First-principles data

c-In2O3, vacancy on the indium sublattice, charge +2, spin 3/2, on the In site with 6 O at a mean 2.19 Å, about C2 symmetry, nucleus: In with 6 O at 2.13 to 2.20 Å, 2.17 Å from the atom with the most spin, mean of 2 alike by r2SCAN on HSE06 geometries (remark: a lower, rearranged state exists; the state is in doubt; the ground state is unsure) => ¹¹⁵In nuclear quadrupole coupling constant -113 MHz, spin-up minus spin-down electron count in the atom's Voronoi cell -0.004 electrons